Simulation summary

Task: estimate the r2SCAN result for RbAg<sub>3</sub>Te<sub>2</sub> (space group C2/m).
Answer: ΔH<sub>f</sub> -0.47 eV per atom